First-principles data

ωB97X-D3(BJ) gives gaseous MeCp (name: methylcyclopentadienyl radical) a Hirshfeld charge on the CH3 group of 0.06 e, a Hirshfeld charge on the C atom that bears no H of 0.03 e, a least positive Hirshfeld charge on one CH group of -0.06 e, a most positive Hirshfeld charge on one CH group of 0.02 e, a Hirshfeld spin population on the CH3 group of 0.08 and a Hirshfeld spin population on the C atom that bears no H of 0.38.
r2SCAN predicts that an O atom (bonded to 3 In and 1 Zn at 2.03 to 2.23 Å) in a-In-Zn-O (cation ratio In:Zn = 5:1) (non-defective cell, melt-quench realization 2) (remark: such values missed their lab check; a learned potential made the glass) has a quadrupole coupling C_Q of ¹⁷O of -1.17 MHz and a field-gradient asymmetry η of 0.58.
ωB97M-V//ωB97X-D3(BJ) gives the gas-phase abstraction Al(CH3CH(CH3)O)(CH3)2 + CH3 → Al(CH3CH(CH3)O)(CH2)(CH3) + CH4 (remark: this method missed its lab check on activation energies) an activation enthalpy at 298 K (from separated reactants, doublet path) of 47.3 kJ/mol.
one-shot HSE06 on r2SCAN+rVV10 orbitals and geometries gives a free-standing ZrO2 slab (parent phase: polar orthorhombic Pca21, orientation: (111), cation layers: 5) (P ∥ c, 1×2 cell, 1 O²⁻ moved (P− face → P+ face) per 92 Å²) (remark: not checked against measurements; the k-mesh can miss a band edge) an ionisation energy (polarization's positive face) of 7.80 eV, an ionisation energy (polarization's negative face) of 7.52 eV, an electron affinity (polarization's positive face) of 2.65 eV, an electron affinity (polarization's negative face) of 2.36 eV and a calculated band gap (counting any surface states) of 5.15 eV.